First-principles data

Formula & Space group & Functional & Result \\
\hline
Ge1 Sc2 Te4 & C2/m & HSE06 + spin-orbit coupling & undoped electrical conductivity over relaxation time along the third principal axis at 300 K 4.2e-06 ×10¹⁸ per Ω m s; undoped electrical conductivity over relaxation time along the third principal axis at 600 K 0.010 ×10¹⁸ per Ω m s; undoped electrical conductivity over relaxation time along the third principal axis at 900 K 0.16 ×10¹⁸ per Ω m s \\
NiAs-type barium oxide & P6$_{3}$/mmc & r2SCAN & F$_{vib}$(50 K) 32 meV/atom; F$_{vib}$(100 K) 28 meV/atom; F$_{vib}$(200 K) 8 meV/atom; F$_{vib}$(298 K) -22 meV/atom; F$_{vib}$(600 K) -157 meV/atom; F$_{vib}$(1000 K) -395 meV/atom \\